Calculated properties

Tsu-Esaki tunnelling with the PBEsol/HSE06 barrier and PBEsol band mass predicts that HfN on 2.5 nm HfO2 and 0.4 nm SiO2, cap plane with 2 Al, oxygen plane with 2 N has a decimal logarithm of the gate-oxide leakage current density of -11.6 A/cm².
Tsu-Esaki tunnelling with the PBEsol/HSE06 barrier and PBEsol band mass gives the high-k/metal gate stack of ZrN, 1.8 nm HfO<sub>2</sub> and 0.7 nm interfacial SiO<sub>2</sub> with 1 Ti at the cap plane, 3 atom(s) missing from the O plane and 4 missing from the contact plane a decimal logarithm of the gate-oxide leakage current density of -2.50 A/cm².